Rh(111) with 1.0 F/nm² on the terrace, etch step *RhF3 + *F → RhF4(g) (the Rh is an adatom, and takes F from the terrace), periodic surface cell, 0.99 nm² in area / transition-state theory on RPBE//r²SCAN+rVV10 (remark: not checked against measurements; a higher saddle may lie on the way; its electronic state is in doubt; r2SCAN+rVV10's magnetism here may be an artefact; the initial surface has a lower form; the products lie above the transition state) / log10 of the rate constant for crossing the barrier (in s⁻¹) at 25 °C: 8.3 / log10 of the rate constant for crossing the barrier (in s⁻¹) at 250 °C: 10.4 / log10 of the rate constant for crossing the barrier (in s⁻¹) at 600 °C: 11.5
β-Si₃N₄(0001) functionalized with 6.0 NH₂ and 6.0 NH per square nanometer, reaction N-H* + Ta(OEt)5 → N-Ta(OEt)4* + EtOH (first ligand exchange), simulation box cross-sectional area: 1.50 nm2 / transition-state theory on HSE06-D3(BJ)//r²SCAN+rVV10 (remark: r2SCAN+rVV10 missed its lab check on barriers; the products lie above the transition state) / log10 surface reaction rate constant (s⁻¹, from the adsorbed state, 100 °C): 3.0 / log10 surface reaction rate constant (s⁻¹, from the adsorbed state, 200 °C): 5.1 / log10 surface reaction rate constant (s⁻¹, from the adsorbed state, 300 °C): 6.4 / log10 surface reaction rate constant (s⁻¹, from the adsorbed state, 400 °C): 7.4
bare Ta(110), reaction C5H5* + H* → CpH (ligand's removal by adsorbed hydrogen; following CpH → C5H5* + H*), 1.23 nm² cell / transition-state theory on r²SCAN+rVV10 (remark: not checked against measurements; the products lie above the transition state) / log10 of the rate constant in s⁻¹ at 100 °C: -2.4 / log10 of the rate constant in s⁻¹ at 200 °C: 0.9 / log10 of the rate constant in s⁻¹ at 300 °C: 3.1 / log10 of the rate constant in s⁻¹ at 400 °C: 4.6
fluorinated rutile SnO2(110), with 9.3 F per nm², ligand transfer F* + AlCl2(CH3) → Cl* + AlFCl(CH3), which hands Cl to a top Sn atom (originally bonded to 5 O and 1 F), 1.29 nm² cell / transition-state theory on rev-vdW-DF2//r²SCAN+rVV10 (remark: r2SCAN+rVV10 missed its lab check on barriers; a lower path may exist; sensitive to the slab's thickness; the products lie above the transition state) / log10 k_ads→TS (s⁻¹) at 150 °C, adsorbed state as reactant: 10.8 / log10 k_ads→TS (s⁻¹) at 250 °C, adsorbed state as reactant: 11.1 / log10 k_ads→TS (s⁻¹) at 350 °C, adsorbed state as reactant: 11.2
α-quartz SiO₂(0001) with a geminal silanol density of 9.7 nm⁻², etch step (*O)2SiCl2 + HCl(g) + H2O(g) → (*O)SiCl3 + *OH + H2O(g) (HCl breaking the Si-O back bond, with H2O as the proton's relay), simulation box with 1.44 nm² in-plane area / transition-state theory on HSE06-D3(BJ)//r²SCAN+rVV10 with a ωB97M-V cluster correction (remark: r2SCAN+rVV10 missed its lab check on barriers; a lower path may exist; a proton is already shared or passed in the adsorbed state) / log10 of the elementary-step rate constant in s⁻¹ from the adsorbed state at T = 25 °C: -25.2 / log10 of the elementary-step rate constant in s⁻¹ from the adsorbed state at T = 250 °C: -9.6 / log10 of the elementary-step rate constant in s⁻¹ from the adsorbed state at T = 600 °C: -1.3
Si(100)-2×1 fully terminated by H–Si–Si–H dimers, reaction Si-H* + Ta(OEt)5 → Si-Ta(OEt)4* + EtOH (ligand exchange on a hydrogen-ended surface), simulation box cross-sectional area: 1.18 nm2 / transition-state theory on HSE06-D3(BJ)//r²SCAN+rVV10 with a ωB97M-V cluster correction (remark: not checked against measurements; crowded by its periodic images) / log10 surface reaction rate constant (s⁻¹, from the adsorbed state, 100 °C): -3.1 / log10 surface reaction rate constant (s⁻¹, from the adsorbed state, 200 °C): 0.3 / log10 surface reaction rate constant (s⁻¹, from the adsorbed state, 300 °C): 2.5 / log10 surface reaction rate constant (s⁻¹, from the adsorbed state, 400 °C): 4.1
clean InAs(001)-β2(2×4), reaction Zn(C2H5)2(g) → ZnC2H5* + C2H5* (dissociative adsorption; ZnC2H5 goes to the As atom and C2H5 to the In atom) at a threefold atom at the trench's edge and the dimer atom that it bears (bare In and bare As), slab model with a 2.96 nm² lateral cell / transition-state theory on HSE06-D3(BJ)//r²SCAN+rVV10 (remark: r2SCAN+rVV10 missed its lab check on barriers) / log10 k_ads→TS (k in s⁻¹) at 400 °C: 8.8 / log10 k_ads→TS (k in s⁻¹) at 550 °C: 9.4 / log10 k_ads→TS (k in s⁻¹) at 700 °C: 9.8
InP(110) surface, no adsorbates or surface termination groups, reaction WF6 → WF5* + F* (dissociative adsorption), slab model with a 1.47 nm² lateral cell / transition-state theory on r²SCAN+rVV10 (remark: this method missed its lab check on barriers) / log10 k_ads→TS (k in s⁻¹) at 300 °C: 5.3 / log10 k_ads→TS (k in s⁻¹) at 400 °C: 6.4
4H-SiC(0001), with one OH on each top Si atom, reaction O-H* + Si2Cl6 → O-Si(SiCl3)Cl2* + HCl (first ligand exchange; SiCl3 = trichlorosilyl), 0.98 nm² cell / transition-state theory on HSE06-D3(BJ)//r²SCAN+rVV10 (remark: r2SCAN+rVV10 missed its lab check on barriers; on the hexagonally stacked one of this polytype's two terraces) / log10 surface reaction rate constant (s⁻¹, from the adsorbed state, 300 °C): -3.9 / log10 surface reaction rate constant (s⁻¹, from the adsorbed state, 400 °C): -1.6
ScF₃(100) (6-fold coordinated site), ligand transfer F* + BCl3 → Cl* + BFCl2, which hands Cl to a top Sc atom (originally bonded to 6 F), periodic surface cell, 1.62 nm² in area / transition-state theory on r²SCAN+rVV10 (remark: this method missed its lab check on barriers; the products lie above the transition state) / log10 k_ads→TS (s⁻¹) at 150 °C, adsorbed state as reactant: 9.9 / log10 k_ads→TS (s⁻¹) at 250 °C, adsorbed state as reactant: 10.5 / log10 k_ads→TS (s⁻¹) at 350 °C, adsorbed state as reactant: 10.9
α-phase AlF₃(112̄0), ligand transfer F* + BCl3 → Cl* + BFCl2, which hands Cl to a top Al atom (originally bonded to 5 F), periodic surface cell, 1.39 nm² in area / transition-state theory on HSE06-D3(BJ)//r²SCAN+rVV10 (remark: r2SCAN+rVV10 missed its lab check on barriers; a lower path may exist; the products lie above the transition state) / log10 k_ads→TS (s⁻¹) at 150 °C, adsorbed state as reactant: 9.5 / log10 k_ads→TS (s⁻¹) at 250 °C, adsorbed state as reactant: 10.3 / log10 k_ads→TS (s⁻¹) at 350 °C, adsorbed state as reactant: 10.9
2×1-reconstructed Ge(001), otherwise H-terminated, reaction CH3* + H* → CH4(g) (recombinative desorption) at the two atoms of one dimer (Ge-CH3 and Sn-H), slab model with a 2.56 nm² lateral cell / transition-state theory on rev-vdW-DF2//r²SCAN+rVV10 (remark: r2SCAN+rVV10 missed its lab check on barriers; the surface rearranged as it relaxed) / log10 of the rate constant in s⁻¹ at 300 °C: -1.8 / log10 of the rate constant in s⁻¹ at 400 °C: 0.5 / log10 of the rate constant in s⁻¹ at 500 °C: 2.2